ZrPtPd2(001) in Cmcm, 6.9 Å thick film by DFT-HSE06 -> computed Eg 0.00 eV
TaNbW2Co12 in Fmm2 by DFT-PBEsol -> computed Eg 0.00 eV
Be3HgTeS3 in R3m by DD-r2SCANH -> computed Eg 2.16 eV
Ag2TeO3 in P21/c by HSE12s -> computed Eg 3.38 eV
Zr2SnPt3Se6Te6 in Cm by r2SCAN+D3(BJ) -> computed Eg 0.00 eV
TaNb2Mo3(010) in Cmmm, 6.9 Å thick film by DFT-HSE06 -> computed Eg 0.00 eV
Mg2ZnAl3Sb3Te3 in Cm by DFT-HSE06 -> computed Eg 2.15 eV
Cu2CdGeSe2Te2 in P1 by DFT-r2SCAN -> computed Eg 0.15 eV
MgRh2(10-10) in P6_3/mmc, 4.4 Å thick film by DFT-HSE06 -> computed Eg 0.00 eV
baryte (BaSO4), (100) surface, 13.3 Å thick film by vdW-DF3-opt1 -> computed Eg 4.31 eV
TaSi2C3 in Cmc2_1 by DFT-PBEsol -> computed Eg 0.00 eV
K2MgCoH6(11-20) in P-3m1, 11.5 Å thick film by DFT-HSE06 -> computed Eg 0.00 eV
Hg3STe2 in Imm2 by optPBE-vdW -> computed Eg 0.00 eV
Nb3Ru4Cu(100) in I4/mmm, 4.4 Å thick film by HISS -> computed Eg 0.00 eV
Hf2ZnIn, (110) thin film, thickness ≈ 8 Å, Al substituted for the outermost In by v2-sregTM -> computed Eg 0.00 eV
ordered ZrIn0.5Al0.5 in P4/mmm by r2SCAN-L -> computed Eg 0.00 eV